DFT results

[HSE] Al1 As8 Ga7 [No. 216], K dopant on a Ga site (K_Ga), ordered-alloy host, Wyckoff position 24g, coordinated by 4 As atoms (mean bond length 2.46 Å): distance between K and its nearest neighbor As in the 0 charge state = 2.83 Å, displacement of K from the lattice site in charge state 0 = 1.10 Å, distance between K and its nearest neighbor As in the -1 charge state = 2.84 Å, displacement of K from the lattice site in charge state -1 = 1.02 Å, distance between K and its nearest neighbor As in the -2 charge state = 2.85 Å, displacement of K from the lattice site in charge state -2 = 0.89 Å
[DD-RSH-CAM] luzonite Ga3AlAs4 [No. 215], K dopant on an Al site (K_Al), ordered phase of the alloy: distance between K and its nearest neighbor As in the +1 charge state = 2.93 Å, displacement of K from the lattice site in charge state +1 = 1.20 Å, distance between K and its nearest neighbor As in the -1 charge state = 2.78 Å, displacement of K from the lattice site in charge state -1 = 0.81 Å, distance between K and its nearest neighbor As in the -2 charge state = 2.89 Å, displacement of K from the lattice site in charge state -2 = 0.91 Å